First-principles data

[r2SCAN+rVV10] hydrogen-terminated Si(111) surface with one H atom bonded to each topmost Si, reaction Si-H* + InMe3 → Si-InMe2* + CH4 (ligand exchange on a hydrogen-ended surface), 1.15 nm² cell: length of the newly formed In–Si bond in the product = 2.60 Å
[r2SCAN ΔSCF] TiN(001)/a-Al2O3/TiN(001) stack, Al atom (bonded to 3 O at 1.75 to 1.82 Å and 1 N at 1.89 Å; 2.1 Å into the amorphous Al2O3 from the electrode's outer plane) in a stack (remark: atoms' shifts narrowly missed their lab check; one small model of the interface; the stack has a lower, rebuilt form; the shift's zero is unsure by a few tenths of an eV; the frozen core made Al's shifts 12% off in test molecules): Al 2p CLS vs. mean BE in a-Al2O3 at 3–5.5 Å from the metal = -1.05 eV
[r2SCAN+rVV10] AlMe2(OiPr) adsorbed on dried amorphous SiO2, with strained, exposed Si and 1.4 free OH per nm², coverage 0.69 per nm², intact (remark: one small patch, and a learned potential made the glass; the surface is metastable, as it has a lower form; at best metastable, as a reacted form is lower in r2SCAN+rVV10): total Bader charge summed over the adsorbate atoms, net of nuclear charge = 0.07 e, vacuum-level change caused by the adsorbate = -0.74 eV
[a collision-limit estimate on CCSD(T)//PBE0-D3(BJ)] gas-phase reaction Mo(PF3)5 → Mo(PF3)4 + PF3 (remark: not checked against measurements): upper bound on log10(k∞/s⁻¹) at 200 °C = 0.3, upper bound on log10(k∞/s⁻¹) at 300 °C = 3.5, upper bound on log10(k∞/s⁻¹) at 400 °C = 5.7
[ωB97M-V//ωB97X-D3(BJ)] the gas-phase dissociation CoCl(OH)⁻ → CoCl⁻ + OH (remark: not checked against measurements): ΔE of dissociation at 0 K = 4.55 eV
[DFT-r2SCAN] amorphous In-Ga-O with In:Ga = 1:5, O atom (bonded to 1 In and 2 Ga; 3.09 Å from the defect) at interstitial H (charge -1; as a hydroxyl; nearest metals Ga at 2.5 Å, Ga at 2.5 Å, Ga at 2.7 Å, Ga at 3.0 Å and Ga at 3.1 Å) (remark: not checked against measurements; a learned potential made the glass; metals trap two of the electrons, and in HSE06 such forms are almost never as stable as charge +1; includes a lasting rearrangement of the glass; without the cell's charged background, about 0.2 eV higher per unit of positive charge; with the core hole its sign may differ): O 1s binding energy shift in the initial-state approximation, relative to the O mean in the pristine film = -0.07 eV, initial-state contribution to the O 1s binding energy shift, referenced to the same atom with no defect present = -0.01 eV
[r2SCAN ΔSCF on r2SCAN+rVV10 geometries] bare monoclinic-phase HfO2 (-111) substrate, Hf atom (in C6H18HfN3; bonded to 3 N, and to 3 O of the surface) of the adsorbed product of the step Hf(NMe2)4 → Hf(NMe2)3* + NMe2*, coverage 0.76 per nm² (remark: its lab check passed, but had no case like this; the product may have lower forms; less sure for a transition metal in a compound): hafnium 4f7/2 core-electron binding energy shift (ΔCEBE) from the same level in the substrate = -0.43 eV, Hf 4f7/2 core-level shift excluding final-state screening, relative to the same line of the substrate = -0.43 eV, final-state contribution to the Hf 4f7/2 core-level shift relative to the substrate peak = 0.00 eV
[rev-vdW-DF2] reaction Ru(acac)2(CO)2* + H* → Ru(acac)(CO)2* + Hacac* on Ru(0001) precovered with 5.0 H per nm², 1.59 nm² cell, Hacac: acetylacetone (enol), acac: acetylacetonate (remark: this method missed its lab check on clean surfaces' barriers; the search may have missed a lower arrangement of the layer; only an estimate, as no saddle converged): Ea relative to separately adsorbed reactants = 1.32 eV
[r2SCAN+rVV10] β-Si3N4(0001) with 6.0 Cl and 6.0 NH per nm² and adsorbed AlCl3, coverage 0.67 per nm², intact (remark: not checked against measurements; counts from the monomer, though the vapour can be largely dimers): adsorption energy, defined as E(adsorbate/surface) − E(surface) − E(free adsorbate) = -0.49 eV
[LAK] LuIrGe (space group Pnma), r2SCAN structure, axes b < a < c: specific Sharvin conductance, (111) plane = 0.220 ×10¹⁵ S/m²
[r2SCAN+rVV10] W (110), bare, pinacolborane adsorbed, 1.13 nm² cell: adsorption energy of the intact molecule, negative when bound = -2.27 eV
[BEEF-vdW on rescaled rev-vdW-DF2 geometries] substitutional Sn at the Ni site 0.3 Å below the Ni/Si-terminated NiSi(111) surface, axes b < a < c, Sn relaxes off the site (remark: the same calculation in rev-vdW-DF2 missed its lab check on pure metals; metastable, as the impurity lies lower away from the site): substitution energy (Sn taken from solid α-Sn, Ni returned to ferromagnetic solid Ni) = 0.68 eV